Simulation summary

## Sc2Rh2GaAl3 (space group Cm)
r²SCAN results
permittivity at 633 nm (ε1): -3.5
permittivity at 633 nm (ε2): 15